Computed values

We ran RPBE on BN (P6₃mc) (wurtzite-type, sheared along [1̄21̄0] on (101̄0) with the remaining stresses relaxed to zero) (remark: not checked against measurements) and found that its engineering shear strain at peak shear stress is 22.8 %.
We ran LDA on r2SCAN+rVV10 geometries on (0001)-oriented wurtzite AlN between short-circuited titanium-terminated TiN(111) electrodes (8 cation planes thick, rock-salt TiN strained to fit the film, abrupt single-domain model, with 1 N added for each outermost cation at its top interface, polarized toward the top interface) (remark: not checked against measurements; includes any change in the interface's reconstruction) and found that its nitridation energy of the stoichiometric interface (relative to N₂ at 0 K, uncorrected) is -2.94 eV per N added.
We ran PBE0-D3(BJ)/SMD//B3LYP-D4 on the reaction of aqueous HF₂⁻ with Si(SiH₃)₃-Br (a cluster model of Si after halogen etching) that breaks the Si-Br bond (2 extra explicit H2O, [etchant] = 1 M, associative pathway) (remark: this method missed its lab check) and found that its Gibbs free energy of association of the separated reactants into the reactant complex at 25 °C is 22.4 kJ/mol, its ΔGIM relative to the sum of the isolated reactants (adduct intermediate, T = 25 °C) is -8.1 kJ/mol and its product-complex free energy at 25 °C, referenced to the free reactants is -22.4 kJ/mol.
When ZrO₂:Y,V (6.25 and 6.25 cat%, respectively) in the monoclinic P21/c phase (cell and ions relaxed to zero stress, single Zr₂₈Y₂V₂O₆₄ SQS cell) is calculated with r2SCAN+rVV10, the average effective coordination number of Y is 6.5, the mean bond length at Y sites is 2.254 Å, the average effective coordination number of Zr is 6.5, the mean bond length at Zr sites is 2.135 Å, the average effective coordination number of V is 4.3 and the mean bond length at V sites is 1.817 Å.
We ran ωB97M-V/SMD//B3LYP-D4 on the intermediate in the aqueous oxidation of the Si-Si bond of SiH(OH)2-SiH3 (a cluster model of silicon) by H2O2 with HCl (3 further explicit waters, etchant at 1 mol/L, its parts already together, multistep oxidation; at this point: adduct) and found that its Wiberg bond order (WBO) of the silicon–silicon bond to the leaving group is 0.91, its IAO partial charge of the central Si is 1.20 e and its IAO charge q(Si) of the leaving atom is 0.33 e.
We ran HSE06 (partly with r2SCAN force constants) + T-matrix and Boltzmann transport on manganese on the tin site (Mn_Sn) in rutile SnO₂ (P4₂/mnm) (neutral defect with 3 unpaired electrons, concentration 1 × 10²⁰ cm⁻³, directionally averaged) (remark: the same calculation in r2SCAN missed its lab check; leaves out scattering by the defect's spin or reorientation) and found that its kL (T = 300 K, boundary scattering length 20 nm) is 11.1 W/m-K, its kL (T = 300 K, boundary scattering length 100 nm) is 20.7 W/m-K and its kL (T = 300 K, boundary scattering length 1000 nm) is 32.7 W/m-K.
We ran r2SCAN on r2SCAN+rVV10 geometries on an unsupported (111) nanosheet comprising 5 cationic layers of orthorhombic Pbcn-Hf₀.₅Zr₀.₅O₂ (indexed using lattice parameters 4.9, 5.7 and 5.2 Å, alternating planes of hafnium and zirconium, uptake of 1 HF per 48 Å² cell on each face) (remark: not checked against measurements; it may have no barrier to the lower form; sensitive to the arrangement of H; only metastable) and found that its magnitude of the vacuum potential step across the slab is 0.10 eV.
When Mg on Si's site next to N on C's site in 4H-SiC (P63mc) (4H polytype, charge 0, spin 1/2, on the hexagonal site of C and the quasi-cubic site of Si, about C1 symmetry, nucleus: N with 3 Si at 1.82 to 1.83 Å and 1 Mg at 2.07 Å, part of the defect, 3.48 Å from the atom with the most spin) is calculated with DFT-HSE06, the isotropic hyperfine parameter A_iso of ¹⁴N is -0.02 MHz, the ¹⁴N anisotropic hyperfine constant b (A∥ = a + 2b) is 0.57 MHz, the CQ(¹⁴N) is -2.18 MHz, the quadrupole asymmetry parameter is 0.08, the net unpaired spin inside the atomic Voronoi polyhedron is 0.007 electrons and the p contribution to the site's PAW-sphere spin magnetisation is 0.006 electrons.
When a Hf atom (bonded to 1 H at 1.97 Å, 5 O at 1.98 to 2.36 Å and 1 Si at 2.79 Å; bonded to the added H; 1.3 Å into the amorphous HfO2 from the interface) at an O vacancy with added H (charge -1; 1.6 Å into the amorphous HfO2 from the interface) in a stack of amorphous HfO2 on amorphous SiO2 is calculated with DFT-HSE06 (remark: one small model of the interface; includes a wider rearrangement of the stack; atoms move off their sites), the hafnium partial atomic charge (IAO scheme, ground state) is 1.29 e.
We ran PBEsol on r2SCAN geometries on vacancy-mediated migration of yttrium in MoSi₂ (I4/mmm) (Mo-site substitutional–vacancy pair, vacancy also on the Mo site) (remark: the same calculation in r2SCAN missed its lab check; may not be converged with the cell's size; an upper bound) and found that its activation energy of diffusion at a fixed vacancy concentration is 5.52 eV.
When thermal ALD of Ru on Ru(10-15) from Ru(PhEt)(chd), then O2 (doses: 10 Pa for 2 s then 100 Pa for 10 s, with 5 s purges, PhEt: ethylbenzene, chd: 1,3-cyclohexadiene) is calculated with a mean-field microkinetic model on optB88-vdW//rev-vdW-DF2 (worse than guessing on published processes) (remark: this model missed its lab check; every site acts as a step edge in the model; the precursor already loosens a ligand as it lands; the model has no sink for the precursor's carbon, so any that stays limits growth; saturation is unsure, as dense layers rebuild the surface; no growth of Ru, with solid RuO2 favoured; that may be false, as this functional puts deposition too far uphill), the net Ru atom uptake per ALD cycle at 100 °C is 0.00 atoms/nm² and the net Ru atom uptake per ALD cycle at 200 °C is 0.00 atoms/nm².
We ran LC-ωPBE-D3(BJ)/SMD//B3LYP-D4 with no outer waters on the aqueous conversion of [Co(C6H12NO4)(H2O)2]⁺ (distorted octahedral, quartet, ligand bound by 2 alcohol OH, 1 amine N and 1 carboxyl O, protonated at coordinated alcohol O ×2) to [Co(C6H12NO4)(H2O)]⁺ (trigonal bipyramidal, quartet, ligand bound by 2 alcohol OH, 1 amine N and 1 carboxyl O, protonated at coordinated alcohol O ×2) (balanced by liquid water; ligand, in any protonation state: bicinate) (remark: not checked against measurements) and found that its ΔG° at 25 °C is 4.1 kJ/mol.
We ran TASK on substitutional C on an O site near the amorphous HfO₂/amorphous In₃GaZn₂O₈ interface (2.5 Å into the a-In₃GaZn₂O₈ from interface 1) (remark: one site in one model; a metastable level in HSE06; the glass itself may hold the carrier; includes a wider rearrangement of the stack; its depth differs with its charge; the same calculation in HSE06 missed its lab check) and found that its defect level (+3/+2) above EV of a-In₃GaZn₂O₈ is 1.24 eV.
When the reaction Al(N(CH3)2)2(dmap)* → Al(N(CH3)2)2* + dmap* on Al/Cu-terminated η2-CuAl(001) (axes b < c < a) (dmap: 1-dimethylamino-2-propoxide) is calculated with rev-vdW-DF2 (remark: the barrier may be too low, as DFT didn't follow the whole path), the Al-O bond length in the transition state (breaking bond) is 3.12 Å, the magnitude of the TS imaginary frequency with the slab atoms held fixed is 25 cm-1, the net Bader charge on the adsorbate in the activated complex is -0.69 e and the zero-point vibrational energy correction to the forward reaction barrier is -0.07 eV.
When O-vacancy diffusion along the (111) twin boundary in m-HfO₂ (net charge +2 e) is calculated with DD-PBE0 (remark: the same calculation in r2SCAN missed its lab check; no finite-size charge correction; the two grains differ in potential), the energy barrier to migration along [11̄0] is 1.87 eV, the Em (in-plane, ⊥ [11̄0]) is 1.87 eV and the minimum migration barrier over directions, relative to the bulk value is 1.03 eV.
We ran DFT-r2SCAN on a Ga atom (bonded to 5 O; 3.95 Å from the defect) at an O vacancy (charge 0; the missing O was bonded to 2 Ga and 1 Zn; nearest metals Ga at 1.6 Å, Ga at 1.6 Å, Zn at 2.3 Å, Ga at 2.9 Å and Ga at 3.2 Å) in amorphous Ga-Zn mixed oxide with a molar Ga-to-Zn ratio of 5:1 (remark: not checked against measurements; a learned potential made the glass; with the core hole its sign may differ) and found that its initial-state Ga 1s core-level binding energy shift relative to the Ga average in the defect-free film is -0.13 eV and its Ga 1s binding energy shift without final-state effects, relative to the same atom in the absence of the defect is -0.15 eV.
When the gas-phase ion-pair formation e⁻ + NbCl4(NHtBu) → NbCl4⁻ + NHtBu⁺ (rearranged) + e⁻ is calculated with B2GP-PLYP-D3(BJ)//ωB97X-D3(BJ) (remark: not checked against measurements), the thermodynamic threshold (T = 0 K) is 5.31 eV.
We ran optB88-vdW//rev-vdW-DF2 on the reaction Ir(hfac)(CO)2* → Ir(hfac)(CO)* + CO* on Ir(111) precovered with 4.3 C2H5 per nm² (1.61 nm² cell, hfac: hexafluoroacetylacetonate) (remark: the same calculation in rev-vdW-DF2 missed its lab check on clean surfaces' barriers; any barrier to entering the layer is left out) and found that its energy of the activated complex relative to the reactant in the gas phase is -1.58 eV.
When the reaction SiH4* → SiH3* + H* on Co/Si-terminated CoSi(100) precovered with 1.9 (EtCp) per nm² (1.56 nm² cell) is calculated with harmonic transition-state theory on RPBE//rev-vdW-DF2 (remark: it may split as it lands; the saddle has no imaginary mode on a rigid slab; the saddle is mainly another motion than the bond's breaking), the 200 °C forward rate constant, log10(k/s⁻¹) is 11.3, the 300 °C forward rate constant, log10(k/s⁻¹) is 11.4 and the 400 °C forward rate constant, log10(k/s⁻¹) is 11.5.
We ran r2SCAN+rVV10 on one triplet O2 molecule in amorphous phase of GeS₂ (transition state at a single cell's bottleneck: centre to nearest atom of the empty glass 2.62 Å, shortest guest–glass separation O···S 2.84 Å) (remark: a learned potential made the glass; the search can miss sites where the gas takes an electron or reacts; the top is approximate, as no saddle converged) and found that its atoms-in-molecules (AIM) net molecular charge is -0.08 e, its spin population on the molecule normalised to that of the free molecule is 0.98, its bond length r of the molecule is 1.230 Å, its maximum host-atom displacement is 0.61 Å and its glass strain energy is 0.17 eV.
When a Zn atom (bonded to 4 O; 2.48 Å from the defect) at interstitial H (charge -1; as a hydroxyl; nearest metals Zn at 2.3 Å, Zn at 2.3 Å, Zn at 2.5 Å, Zn at 2.5 Å and In at 2.6 Å) in amorphous In-Zn oxide (In:Zn = 1:5) is calculated with DFT-r2SCAN (remark: not checked against measurements; a learned potential made the glass; it may ionize in a larger cell; metals trap two of the electrons, and in HSE06 such forms are almost never as stable as charge +1; without the cell's charged background, about 0.2 eV higher per unit of positive charge; with the core hole its sign may differ), the initial-state Zn 1s core-level binding energy shift relative to the Zn average in the defect-free film is -0.09 eV and the Zn 1s binding energy shift without final-state effects, relative to the same atom in the absence of the defect is 0.15 eV.
We ran PBEsol on r2SCAN+rVV10 geometries on a shorted capacitor of tetragonal (P4mm) KNbO3 (001) between VN(001) electrodes (16 cation planes thick, ending in NbO2 below and KO above, rock-salt VN strained to fit the film, started as one domain, polarized away from the top interface) (remark: not checked against measurements; sensitive to the k-mesh; carriers spilled into the film in r2SCAN+rVV10, so barriers and fields reflect a pinned band edge, not the interface) and found that its E⊥ in the film (normal to the film plane, negative if opposing P) is 0.7 MV/cm.
We ran HSE06-D3(BJ)//r2SCAN+rVV10 on the reaction O-SbCl2* + Se(SiMe3)2 → O-SbCl(Se(SiMe3))* + SiMe3Cl (ligand swap with a co-reactant; following O-H* + SbCl3 → O-SbCl2* + HCl; the grafted Sb is bonded to one O of the surface) on OH-terminated α-cristobalite SiO₂(101), 4.9 single SiOH/nm² (surface supercell of 1.63 nm²) (remark: not checked against measurements; a higher saddle may lie on the way) and found that its Ea (relative to the adsorbed state) is 1.21 eV, its ΔETS with reactants at infinite separation as reference is 0.00 eV, its reverse barrier from the adsorbed products is 1.02 eV and its maximum uphill energy along the full pathway through desorption, from any state to any later one is 1.21 eV.
When Zn on Al's site in rhombohedral LaAlO3 (R-3c) (charge -1, atom: Al with 6 O at 1.83 to 1.92 Å, 3.8 Å from the defect) is calculated with PBEsol ΔSCF on r2SCAN geometries (remark: such values missed their lab check, which had only other elements), the Al 2p core-level shift relative to the perfect crystal is -0.27 eV.
When a wurtzite-phase Ga₀.₆₇Sc₀.₃₃N(0001) layer between two rhodium (111) contacts held at the same potential (8-cation-plane film, minority cations ordered in zigzag chains, A1 (fcc) Rh strained to the film's in-plane lattice, idealized abrupt single-domain geometry, at the electrode P points away from) is calculated with r2SCAN+rVV10 (remark: not checked against measurements), the interlayer spacing between the last cation layer of the film and the first electrode layer is 2.55 Å, the electrode rumpling (first atomic layer) is 0.32 Å, the σ_Bader (electrode half next to the interface) is 1.82 e/nm², the average net charge on the film's outermost nitrogen atoms from Bader analysis is -1.47 e and the largest outward offset of the film's N from its terminal cation layer is 0.77 Å.
We ran r2SCAN+rVV10 on a surface W atom (bonded to 10 W, and to Si and I of the adsorbate; 0.1 Å above the adsorbate-free surface's top heavy atom; one of 2 alike) beside intact adsorbed SiH2I2 on pristine tungsten (110) substrate (adsorbate coverage of 0.88 per nm²) (remark: at best metastable, as a reacted form is lower) and found that its shortest W–W bond length is 2.72 Å, its longest W-W bond distance is 3.21 Å, its bond length between surface W and adsorbate Si is 2.88 Å and its bond length between surface W and adsorbate I is 2.98 Å.
When copper on the antimony site (Cu_Sb) in BiSbTe₃ (P2/m) (ordered alloy, elemental reference states for all atomic chemical potentials) is calculated with r2SCAN+rVV10 with HSE06 band edges (remark: an unsure finite-size correction; not checked against measurements), the E_form (EF at midgap) is 0.44 eV and the stable charge state q at midgap EF is -2 e.
We ran HSE06 on r2SCAN geometries on an O atom (bonded to 3 In and 1 Zn; 2.80 Å from the defect) at an O vacancy (charge 0; the missing O was bonded to 2 In and 1 Zn; nearest metals Zn at 1.7 Å, In at 2.1 Å, In at 2.5 Å, Zn at 2.7 Å and In at 3.0 Å) in amorphous In-Zn mixed oxide with a molar In-to-Zn ratio of 5:1 (remark: such values missed their lab check; a learned potential made the glass; it may ionize in a larger cell; the sign means little, as η is near 1) and found that its ¹⁷O QCC (C_Q) is 1.71 MHz.
We ran r2SCAN+rVV10 on a surface O atom (bonded to 3 Ti; accepting an H bond from N; 0.1 Å below the adsorbate-free surface's top heavy atom) beside reacted HfCp(NMe2)3 (turned into C11H24HfN3 (with H from the slab, with no bond to the surface)) on TiN(111) with a mixed O/OH termination (O:OH = 2:1) filling all sites of the next N layer (adsorbate coverage of 0.62 per nm²) (remark: an idealized termination; other products may be lower) and found that its minimum bond distance r_min(O–Ti) is 1.98 Å, its longest O–Ti bond length is 2.00 Å and its r(H···A) as hydrogen-bond acceptor from N–H is 2.16 Å.
When the lithium-arsenic pair (Liᵢ–As_N) in wurtzite GaN (charge +1, atom: Ga with 3 N at 1.89 to 1.99 Å, 1 As at 2.28 Å and 1 Li at 2.36 Å, 2.3 Å from the defect) is calculated with DFT-r2SCAN, the Ga Bader charge q (ground state) is 1.38 e and the change in Ga Bader charge relative to the perfect crystal is -0.23 e.
When F-43m GaP containing 7.7×10²⁰ cm⁻³ of Be_Ga defects (3.12% of Ga sites) (neutral dopants in a periodic supercell, undoped r2SCAN lattice parameters, without SOC) is calculated with LAK on r2SCAN geometries (remark: not checked against measurements), the calculated host bandgap before doping is 2.245 eV.
We ran HSE06-D3(BJ)//r2SCAN+rVV10 on the ligand transfer F* + Ga(NMe2)3 → NMe2* + GaF(NMe2)2, which hands NMe2 to a top Al atom (originally bonded to 3 O and 3 F) on fluorinated α-Al2O3(0001), with 15.3 F per nm² (1.37 nm² cell) (remark: not checked against measurements) and found that its ΔE_ads before reaction (negative if bound) is -0.79 eV and its ΔE (separated reactants → separated products, most stable surface structure found) is 1.14 eV.